formula & space group & case & method & remark & result & expt. \\
\hline
monoclinic NaNbO$_{6}$TiY & P2$_{1}$, #4 & - & r2SCAN+rVV10 & - & formation energy -3.22 eV per atom & - \\
tetragonal MnSi & P4/mmm, #123 & - & r2SCAN meta-GGA & - & magnetic moment 0.00 Bohr magnetons per atom & MnSi (phase not stated): saturation moment per atom = 0.2 μB (spontaneous moment) \\
rhombohedral Al$_{2}$Co$_{4}$MnSc & R$\bar{3}$m, #166 & - & r2SCAN meta-GGA & the magnetic order is undecided & magnetic moment 0.52 Bohr magnetons per atom & - \\
orthorhombic CdP$_{4}$Zn & C222$_{1}$, #20 & - & HSEsol & - & calculated band gap E$_{g}$ 0.22 eV & - \\
orthorhombic CuHf$_{3}$ScTe$_{2}$Zr$_{2}$ & Amm2, #38 & element: Te & r2SCAN+rVV10, harmonic & - & 1D u$_{rms}$(Te) at 298 K (r2SCAN+rVV10) 0.067 Å & - \\
chalcopyrite CuAlS2 & I-42d & temperature: 300, mass of: Al, mass: 63.5 & Boltzmann equation in the hybrid HSE06, with Al's mass set to 63.5 & - & proportion of lattice thermal conductivity due to interband phonon tunnelling at 300 K (Boltzmann transport, HSE06, modified mass for one element) 1.82 %; HSE06-BTE ratio of four-phonon to total scattering for heat-conducting modes at T = 300 K, with the mass of one atomic species altered 14.6 %; median mean free path for heat conduction at 300 K from the phonon Boltzmann equation with HSE06 and a modified mass for one element 197.2 nm; a-axis lattice thermal conductivity at 300 K (BTE, HSE06, atomic mass of one element modified) 7.67 W/m·K; HSE06 phonon thermal conductivity in the b direction at 300 K from Boltzmann transport theory with one element's mass artificially altered 7.67 W/m·K; κ$_{ph}$ parallel to c at 300 K from the Peierls–Boltzmann equation at the HSE06 level, with one element assigned a different mass 8.05 W/m·K & - \\
orthorhombic MnO$_{4}$Ti & Cmmm, #65 & - & r2SCAN, with HSE06's ε∞ & - & total (electronic + ionic) dielectric constant 66.8 & - \\
tetragonal GaMnSi & I4/mmm, #139 & - & r2SCAN meta-GGA & - & D$_{calc}$ 6.40 g/cm^3; energy relative to competing phases 122 meV per atom; cohesive energy (E$_{coh}$) 3.69 eV per atom; total DOS at the Fermi energy 0.42 per eV per atom & - \\